Simulation summary

Ca on Zr's site next to a vacancy of O in monoclinic ZrO2 in P21/c (charge +1, spin 1/2, on the O site with 3 Zr at a mean 2.09 Å, about C1 symmetry, nucleus: Ca with 6 O at 2.21 to 2.33 Å, part of the defect, 2.27 Å from the atom with the most spin) was studied in DD-PBE0 on HSE06 geometries (remark: this charge is never the stable one), where its ⁴³Ca quadrupolar coupling constant CQ equals -5.88 MHz and its ∫(ρ↑ − ρ↓) dV over the atom's Voronoi cell equals 0.000 electrons.

Ca on Hf's site next to W on Hf's site in monoclinic HfO2 in P21/c (charge -1, spin 1/2, about C1 symmetry, nucleus: Ca with 7 O at 2.20 to 2.41 Å, part of the defect, 3.28 Å from the atom with the most spin) was studied in r²SCAN on HSE06 geometries, where its ⁴³Ca quadrupolar coupling constant CQ equals -1.90 MHz and its ∫(ρ↑ − ρ↓) dV over the atom's Voronoi cell equals 0.001 electrons.